NbOI2-type monolayer NbOI2, at +2% strain along the metal-oxygen chain axis with the other axis held, relaxed from a polar start; r2SCAN+rVV10 (remark: not checked against measurements); length of the shortest Nb–O bond at the 6-coordinated Nb site: 1.80 angstrom; longest Nb–O bond distance at the 6-coordinate Nb site: 2.17 angstrom; length of the shortest Nb–I bond at the 6-coordinated Nb site: 2.78 angstrom; longest Nb–I bond distance at the 6-coordinate Nb site: 2.89 angstrom